We ran PBEsol on ThCr2Si2-type TbFe₂Ge₂ (100) (4.0 Å film) and found that its magnetic moment is 1.73 μB per atom.

When ScNi₂Ge₂ (100) in I4/mmm (5.8 Å film) is calculated with r2SCAN, the theoretical Eg is 0.00 eV.

When YbGa2Al2 in I4/mmm is calculated with TM (remark: 4f levels left out), the theoretical Eg is 0.00 eV.

We ran HSE06 on CdGa₂SnO₆ in C2/c and found that its cell parameter a is 10.80 Å, its unit cell dimension b is 9.214 Å, its c-axis length is 6.004 Å, its mass density is 5.616 g/cc, its avg. NN distance rNN is 1.882 Å and its cell angle beta (conventional cell) is 112.5 deg.